Simulation summary

crystal & symmetry & theory & remark & ΔE$_{f}$ [eV atom⁻¹] \\
\hline
LaCo$_{2}$Ge$_{2}$ & I4/mmm & DFT (PBEsol) & - & -0.63 \\
Zr$_{2}$Sn & I4/mmm & DFT (PBEsol) & - & -0.49 \\
Mg3HgO4 & P-6m2 & HSE06 hybrid DFT & - & -1.99 \\
ordered Cd$_{0.5}$Hg$_{0.5}$MnTe$_{2}$ & P3m1 & DFT-LDA & not the ground state & -0.05 \\
CrRh & P4/mmm & DFT (PBEsol) & - & -0.05 \\
stannite Cu2HgGeS4 & I-42m & HSE06 hybrid DFT & - & -0.41 \\
manganese copper nitride & P$\bar{4}$m2 & MACE-MPA-0 (machine-learned potential) & doubtful & -0.17 \\
Ba$_{2}$Mg$_{3}$Ag & R$\bar{3}$m & DFT (PBEsol) & - & -0.11 \\